Simulation summary

Q: What does transition-state theory on optB88-vdW//r²SCAN+rVV10 (no better than guessing on published processes) give for the initial uptake of HfCl4 with no inhibitor on hydrogen-terminated silicon (100) (2×1, one hydrogen per dimer atom) compared to amorphous SiO2 with 4.1 OH groups per square nanometer (gas-phase precursor at a pressure of 10 Pa) (remark: r2SCAN+rVV10 missed its lab check on sticking probabilities; first steps on ideal surfaces, not a film's selectivity; one patch of a glass that a learned potential made; the limits are for a further step that takes 1 s or no time; the slab has a lower form; this approach missed its lab check on selectivity)?
A: The lower bound for the base-10 logarithm of the ratio of uptake rates on H-passivated Si versus SiO2 at 150 °C is -18.9, the lower bound for the base-10 logarithm of the ratio of uptake rates on H-passivated Si versus SiO2 at 250 °C is -16.1, the lower bound for the base-10 logarithm of the ratio of uptake rates on H-passivated Si versus SiO2 at 350 °C is -14.2, the upper limit of the log10 uptake rate ratio, H-terminated Si vs. SiO2, at 150 °C is -12.3, the upper limit of the log10 uptake rate ratio, H-terminated Si vs. SiO2, at 250 °C is -10.8 and the upper limit of the log10 uptake rate ratio, H-terminated Si vs. SiO2, at 350 °C is -9.7.